InPd3Hf2 (space group P-3m1, #164) | r²SCAN+rVV10 | heat of formation: -0.71 eV per atom
Ni3HfGe2 (space group P63/mmc, #194), neutral Hf_Ni (14-fold site), 36-atom cell, chemical potentials of the pure elements | BEEF-vdW (remark: doubtful: it includes the strain energy of another functional's geometry) | E_form: 0.92 eV
Pb4Sn4Se3Te5 (space group Cm), neutral Pb vacancy (site 1 of 3), 32-atom cell | r²SCAN | mean outward relaxation of the nearest neighbours around the defect: 0.123 Å | maximum host-atom displacement Δr_max: 0.364 Å
PdCs2H4 (space group P42/mnm, #136), neutral H_i, 28-site supercell | LDA | computed gap between the highest occupied and lowest unoccupied levels: 0.538 eV